Calculated properties

When a Sr<sub>3</sub>LaAl<sub>8</sub>Th<sub>4</sub>O<sub>24</sub>(11-23) slab [R32] is calculated with r2SCAN+U, the surface formation energy is 1.29 J/m^2. We ran r²SCAN on a Mn<sub>2</sub>CoSn(1 0 0) slab [Imm2] and found that its surface formation energy is 1.30 J/m^2.